DFT results

[PBEsol on HSE06 geometries] A-type La₂O₃, Y–Zr complex (Y_{La}–Zr_{La}), charge 0, spin 1/2, about Cs symmetry, nucleus: La with 7 O at 2.34 to 2.77 Å, 6.46 Å from the atom with the most spin, mean of 2 alike (remark: this charge is never the stable one; the isotropic part lacks core polarization): ¹³⁹La Fermi contact hyperfine coupling = 16.8 MHz, b(¹³⁹La) (A∥ = a_iso + 2b) = -0.32 MHz